Computed values

The (001) face of orthorhombic NaO4Cl (10.7 Å film) was studied in PBEsol, where its IP equals 7.60 eV. Within HSE06, the (11-20) face of SnPb4Te5 (R-3m) (4.5 Å film) is found to have an IP of 5.02 eV. A 2D sheet of ordered InTe0.5Se0.5 (R3m) (2 layers) was studied in PBE+D4 (remark: doubtful), where its IP equals 5.06 eV. The (010) face of AlGaInP3 (Cm) (7.9 Å film) was studied in r2SCAN+D3(BJ), where its IP equals 5.73 eV. The (11-20) face of YLaO3 (P3m1) (5.7 Å film) was studied in HSE06@PBE, where its IP equals 5.02 eV. Within PBE, the (100) face of NbBiTe4 (Pmn21) (7.6 Å film) is found to have an IP of 4.67 eV. Within LDA, the (11-20) face of YNaO2 (R-3m) (3.4 Å film) is found to have an IP of 4.68 eV. Within PBEsol+D3(BJ), a sheet of In2SeS (remark: doubtful) is found to have an IP of 6.13 eV. Within PBEsol, the (100) face of CoLiPO4 (I-4) (4.8 Å film) is found to have an IP of 5.41 eV. The (11-20) surface of Si2CGe (P3m1) (8.7 Å film) was studied in r2SCAN, where its IP equals 4.58 eV. Within PBEsol, the (100) face of SnHfSr2O6 (I4/m) (5.7 Å film) is found to have an IP of 5.44 eV. Within PBE0@PBE, the (001) face of TaAlO4 (C2/m) (18.6 Å film) is found to have an IP of 8.54 eV. Within PBE+D4, the (10-10) face of wurtzite AlN (P63mc) (8.1 Å film) is found to have an IP of 5.59 eV. In the lab, AlN (P63mc) shows an ionisation energy of 9.5 eV (air-exposed epitaxial film, unchanged after sputter and anneal, synchrotron ARUPS). Within PBE, the (110) face of cubic BN (5.1 Å film) is found to have an IP of 6.46 eV. Within HSE06@PBE, the (11-20) face of Zn2BeS3 (P3m1) (5.5 Å film) is found to have an IP of 6.99 eV. Within PBE, the (001) surface of SiGe (C2/m) (10.2 Å film, hydrogen-capped) is found to have an IP of 4.81 eV.